Calculated properties

TaNb2W3 [P4/mmm] was studied in r²SCAN+SOC, where its volume equals 16.8 Å³/atom.
In2GaF5 [I4mm] was studied in r²SCAN+rVV10, where its volume equals 18.9 Å³/atom.
Zr2MoC [P-6m2] was studied in HISS, where its volume equals 16.6 Å³/atom.
Within LDA, Ta2Li [P21/m] (under 15 GPa) is found to have a volume of 14.6 Å³/atom.